compound & symmetry & system & method & result \\
\hline
face-centered cubic Ru & - & - & rSCAN & electronic DOS in a window of about ±0.2 eV centered on the Fermi energy 1.044 states/eV per atom; mean carrier speed at the Fermi energy 7.083 10⁵ m/s \\
Nb10W & C2/m & - & r²SCAN & electronic DOS in a window of about ±0.4 eV centered on the Fermi energy 1.276 states/eV per atom \\
Ba2ZnPBi & Cmc21 & on the lattice of Ba2ZnAsBi & GGA-PBEsol & electronic DOS in a window of about ±0.2 eV centered on the Fermi energy 0.279 states/eV per atom \\
La7YO12 & Pm & at 12 GPa & GGA-PBEsol & onset of the high-absorption region (α ≥ 10/μm) 3.992 eV; reflectance at 589 nm 17.53 %; RI at 589 nm 2.441; extinction coefficient at 589 nm 0.000; RI at 193 nm 2.561; extinction coefficient at 193 nm 1.203 \\